Computed values

1. PtS2 [Fd-3m]: r2SCAN+rVV10 effective electron mass m_n* in the direction of lowest mass 0.50 m_0, m*_e along the heaviest axis 0.50 m_0, splitting between the lowest and next conduction bands at the conduction band minimum 0.00 eV, smallest splitting between the lowest and next conduction bands near the conduction band minimum 0.00 eV, abs(E_c↑ − E_c↓) 0.00 eV, smallest principal effective mass of holes 2.03 m_0
2. calcium-ferrite-type CaGa2O4 [Pnma]: r²SCAN effective electron mass m_n* in the direction of lowest mass 0.29 m_0, m*_e along the heaviest axis 0.37 m_0, DOS effective mass of electrons m_de 0.32 m_0, splitting between the lowest and next conduction bands at the conduction band minimum 1.39 eV, smallest splitting between the lowest and next conduction bands near the conduction band minimum 1.20 eV, abs(E_c↑ − E_c↓) 0.00 eV
3. NbKS2 [P-6m2]: r2SCAN+rVV10 effective electron mass m_n* in the direction of lowest mass 0.65 m_0, m*_e along the heaviest axis 1.29 m_0, splitting between the lowest and next conduction bands at the conduction band minimum 0.74 eV, smallest splitting between the lowest and next conduction bands near the conduction band minimum 0.62 eV, abs(E_c↑ − E_c↓) 0.00 eV, smallest principal effective mass of holes 0.39 m_0
4. In2Se3 [Cm]: r²SCAN effective electron mass m_n* in the direction of lowest mass 0.21 m_0, m*_e along the heaviest axis 11.43 m_0, splitting between the lowest and next conduction bands at the conduction band minimum 0.18 eV, smallest splitting between the lowest and next conduction bands near the conduction band minimum 0.15 eV, abs(E_c↑ − E_c↓) 0.00 eV, smallest principal effective mass of holes 0.62 m_0 [measured: In2Se3 (phase not stated): electron mass 0.24 m_e]